Pd_6 on ML 1T-SnS2, lowest flat-lying form; r2SCAN+rVV10 (remark: the flat form isn't level); minimum intra-cluster Pd-Pd bond length 2.72 angstrom; nearest-neighbour distance to surface S 2.26 angstrom; total Bader charge of the cluster 0.66 e; sum of the Hirshfeld spin moments of the cluster atoms 0.0 μB; adhesion energy from a single-point free-cluster reference at the supported geometry (positive if bound) 11.70 eV